Calculations on the (010) surface of La2S3 in Pnma (8.2 Å film) with DFT (LDA) yield an E$_{surf}$ of 1.1 J/m2. Calculations on the (1 1 0) ordered Rb$_{0.5}$K$_{0.5}$Cl surface in P4/mmm (film thickness 19.7 Å) with DFT-PBE yield an E$_{surf}$ of 0.1 J/m2. Calculations on the (1 1 0) MoSi2-type Au$_{2}$Al surface (film thickness 7.0 Å) with DFT (LDA) yield an E$_{surf}$ of 1.0 J/m2. With MACE-MPA-0 (machine-learned potential), we obtain for a (0 0 1)-oriented surface of aurostibite (gold diantimonide) (film thickness 10.0 Å) an E$_{surf}$ of 0.3 J/m2. Calculations on the (11-20) surface of Li4SSe in R-3m (10.4 Å film) with DFT (LDA) (remark: doubtful: it includes the strain energy of another functional's geometry) yield an E$_{surf}$ of 0.6 J/m2. Calculations on the (11-20) surface of K4HgP2 in R-3m (5.6 Å film) with PET-OMat-S (machine-learned potential) yield an E$_{surf}$ of 0.2 J/m2. With PBE+D3(BJ), we obtain for the (1 1 0) LaSO surface in Cmce (film thickness 5.4 Å) (remark: doubtful: it includes the strain energy of another functional's geometry) an E$_{surf}$ of 1.1 J/m2. With DFT-PBEsol, we obtain for the (010) surface of PtPdGeSi in P21/m (3.6 Å film) an E$_{surf}$ of 1.2 J/m2. Calculations on the (010) surface of PdAuSn8 in C222 (11.5 Å film) with DFT (LDA) (remark: doubtful: it includes the strain energy of another functional's geometry) yield an E$_{surf}$ of 0.6 J/m2. Experiment gives the (110) surface of InP (F-43m) a surface energy of 0.86 J/m² ((110) face, fracture surface energy). With DFT-PBEsol, we obtain for the (110) surface of zinc-blende InP in F-43m (6.2 Å film) an E$_{surf}$ of 0.7 J/m2. Calculations on the (0 0 1) zirconium dodecaboride surface in Fm-3m (film thickness 7.4 Å) with DFT-PBE (remark: doubtful: it includes the strain energy of another functional's geometry) yield an E$_{surf}$ of 3.8 J/m2. With DFT-PBE, we obtain for the (0 1 0) Ru$_{2}$PtNi surface in Cm (film thickness 6.6 Å) (remark: doubtful: it includes the strain energy of another functional's geometry) an E$_{surf}$ of 2.7 J/m2. With PBE+D3(BJ), we obtain for the (0 1 0) Na$_{6}$ZnSn$_{2}$ surface in C2/m (film thickness 10.9 Å) (remark: doubtful: it includes the strain energy of another functional's geometry) an E$_{surf}$ of 0.5 J/m2. With DFT-PBEsol, we obtain for the (0 1 0) Fe$_{3}$CoPdNi surface in Amm2 (film thickness 3.6 Å) an E$_{surf}$ of 2.4 J/m2. Calculations on the (1 0 0) ordered In$_{0.5}$Al$_{0.5}$P surface in Pmn2$_{1}$ (film thickness 6.0 Å) with DFT-PBE (remark: doubtful: it includes the strain energy of another functional's geometry) yield an E$_{surf}$ of 0.7 J/m2. With DFT-PBE, we obtain for the (10-10) PdNiBi$_{2}$ surface in P-3m1 (film thickness 7.4 Å) an E$_{surf}$ of 0.7 J/m2. With r2SCAN+rVV10, we obtain for the (1 1 0) LiMg$_{2}$Ag surface in Fm-3m (film thickness 11.8 Å) (remark: doubtful: it includes the strain energy of another functional's geometry) an E$_{surf}$ of 1.0 J/m2. With DFT (r2SCAN), we obtain for the (1 1 0) sodium nitrite surface in Imm2 (film thickness 11.9 Å) an E$_{surf}$ of 0.2 J/m2. With BLYP, we obtain for the (10-10) surface of Cu5Zn in P-3m1 (6.6 Å film) (remark: doubtful: it includes the strain energy of another functional's geometry) an E$_{surf}$ of 1.1 J/m2. With RPBE, we obtain for the (0 1 0) PdNiGeSi surface in Pmc2$_{1}$ (film thickness 17.7 Å) (remark: doubtful: it includes the strain energy of another functional's geometry) an E$_{surf}$ of 1.2 J/m2. With DFT-PBEsol, we obtain for the (10-10) epsilon-tantalum mononitride surface in P-62m (film thickness 16.5 Å) an E$_{surf}$ of 3.0 J/m2. Calculations on the (11-20) ordered CdSe$_{0.5}$Te$_{0.5}$ surface in P3m1 (film thickness 4.5 Å) with DFT (LDA) yield an E$_{surf}$ of 0.4 J/m2. As measured, Y2O3 (cubic, Ia-3) has a mean surface energy of 1.66 J/m² (surface enthalpy). With DFT-PBEsol, we obtain for the (0001) yttria surface in R-3c (film thickness 7.5 Å) an E$_{surf}$ of 1.5 J/m2. Calculations on the (1 0 0) LaSbTe surface in P4/nmm (film thickness 6.6 Å) with DFT-PBE yield an E$_{surf}$ of 0.9 J/m2.